According to HSE06, carbon substituting for aluminum (C_Al) in tetragonal GaAlSb2 in P-4m2 (an ordered alloy) has a nearest-neighbour distance dNN of C (neighbour: Sb), charge +1 of 2.28 Å, a C off-site displacement, q = +1 of 0.02 Å, a nearest-neighbour distance dNN of C (neighbour: Sb), charge -1 of 2.35 Å and a C off-site displacement, q = -1 of 0.02 Å.